Simulation summary

PET-OMAD-S (machine-learned potential) run on Hf2N2S [P-3m1, no. 164] finished: C44 = 94.79 GPa, Poisson's ratio (Voigt–Reuss–Hill average) = 0.287, longitudinal acoustic velocity (polycrystalline average) = 5.372 km s⁻¹, polycrystalline transverse sound velocity = 2.938 km s⁻¹, elastic Debye temperature θ_D = 405.6 K